Computed values

[PBE0-D3(BJ)//ωB97X-D3(BJ)] gas-phase dissociative electron attachment e⁻ + MgCp2(NH3) → MgCp(NH3) + Cp⁻ (remark: not checked against measurements): thermodynamic threshold energy at 0 K = 1.51 eV
[B2GP-PLYP-D3(BJ)//ωB97X-D3(BJ)] gas-phase dissociative electron attachment e⁻ + Mn(OH)(hfac) → Mn(hfac) + OH⁻, hfac: hexafluoroacetylacetonato (remark: not checked against measurements): thermodynamic threshold energy at 0 K = 2.57 eV
[r²SCAN-D4//ωB97X-D3(BJ)] gas-phase dissociative electron attachment e⁻ + MnCp(CO)(NH3) → MnCp(NH3)⁻ (as loosely held pieces) + CO (remark: not checked against measurements; a ground state's spin is unsure): thermodynamic threshold energy at 0 K = 1.38 eV
[PBE0-D3(BJ)//ωB97X-D3(BJ)] dissociation of an isolated BCl₂(NC₄H₈) molecule into BCl(NC₄H₈) and Cl⁻ upon capture of a free electron, ligand: pyrrolidino (remark: not checked against measurements): thermodynamic threshold energy at 0 K = 1.61 eV